Simulation summary

compound  theory  remark  rate per path of hopping along the step's foot (25 °C) [s⁻¹]  rate per path of hopping along the step's foot (100 °C) [s⁻¹]  rate per path of hopping along the step's foot (250 °C) [s⁻¹]  rate per path of hopping along the step's foot (400 °C) [s⁻¹]
a single Ru adatom at a B step (with a triangular microfacet), with Zn in every third site of its edge, of Ru(0001)  transition-state theory on RPBE with PBEsol's prefactor  the same calculation in r2SCAN+rVV10 missed its lab check on barriers; functionals disagree on its spin; the added element's arrangement is assumed  0.0011  1.2  3600  300000
single Co adatom at a square-microfacet (A-type) step on the Cu(111) surface  transition-state theory on RPBE with r2SCAN+rVV10's prefactor  the same calculation in r2SCAN+rVV10 missed its lab check on barriers  1.1e+07  1.5e+08  2.7e+09  1.4e+10
isolated Ru adatom at the B-type step (triangular microfacet) on Rh(111)  transition-state theory on r2SCAN+rVV10 with PBEsol's prefactor  this method missed its lab check on barriers; the adatom is metastable, as it's lower once it enters or rearranges the surface; functionals disagree on its spin; the slab's magnetism may be an artefact  3.5  760  350000  1e+07
a single Rh adatom at a close-packed step of Ir(100)  transition-state theory on r2SCAN+rVV10  this method missed its lab check on barriers  0.0014  2.0  7300  690000
isolated Ru adatom at the B-type step (triangular microfacet) on Pt(111)  transition-state theory on RPBE with PBEsol's prefactor  the same calculation in r2SCAN+rVV10 missed its lab check on barriers  940  71000  9.9e+06  1.5e+08
isolated Mg adatom at a close-packed step edge of Mo(110)  transition-state theory on RPBE with r2SCAN+rVV10's prefactor  the same calculation in r2SCAN+rVV10 missed its lab check on barriers  4.2e+08  2.5e+09  2e+10  6.2e+10